First-principles data

ordered Sr₀.₅Ca₀.₅Zn₂P₂ (C2/m, no. 12)
functional: HSE06+D3(BJ)
remark: doubtful: it includes the strain energy of another functional's geometry
energy of mixing from CaZn2P2 and SrZn2P2 in the P-3m1 structure: 5.856 meV/atom